First-principles data

| crystal | case | functional | density of states N(E) averaged over approximately EF ± 0.2 eV [states/eV per atom] | interlayer binding energy of the bilayer [J/m^2] |
|---|---|---|---|---|
| HfSeTe | sheet, two layers, turned 180°, Te over Te | PBE+D3(BJ) | 0.224 | 0.418 |